* trigonal In₃GaSe₄ (#156): DFT (LDA) (remark: doubtful: it includes the strain energy of another functional's geometry) energy of formation -0.5 eV per atom